First-principles data

We ran one-shot HSE06 on r2SCAN+rVV10 orbitals and geometries on a free-standing (011) slab of polar orthorhombic (Pca21) ZrO$_2$ with 8 cation layers (polar axis c, with 1 × (O²⁻ added on the positive face and O²⁻ taken off on the negative face) per 38 Å² cell) (remark: not checked against measurements; it may have no barrier to the lower form; only metastable; the k-mesh can miss a band edge) and found that its electron affinity (from the bulk band edge, polarization's positive face) is 2.36 eV and its electron affinity (from the bulk band edge, polarization's negative face) is 0.93 eV. We ran HSE06 on r2SCAN+rVV10 geometries on a free-standing (100) slab of polar orthorhombic (Pca21) HfO$_2$ with 6 cation layers (polar c axis, coverage of 2 NH$_3$ per 25 Å² on each face) (remark: not checked against measurements; it may have no barrier to the lower form; sensitive to the arrangement of H; only metastable; the k-mesh can miss a band edge) and found that its electron affinity (from the bulk band edge, mean of both faces) is -0.75 eV. When an m-Hf$_{0.5}$Zr$_{0.5}$O$_2$ ($\bar{1}$11) slab in vacuum (P21/c, 5 cation layers) (Hf/Zr in alternate layers, double-sided adsorption, 1 NH$_3$ per side, cell area 44 Å²) is calculated with one-shot HSE06 on r2SCAN+rVV10 orbitals and geometries (remark: not checked against measurements; sensitive to the arrangement of H; the k-mesh can miss a band edge), the electron affinity (from the bulk band edge, mean of both faces) is 0.96 eV.